r2SCAN predicts that Cd$_2$SSe in P$\bar{6}$m2, hexagonal (+2.4% biaxial strain parallel to (0001), zero out-of-plane strain) has a lowest ω$_{opt}$(Γ) (< 0 if imaginary) of 43.67 cm^-1.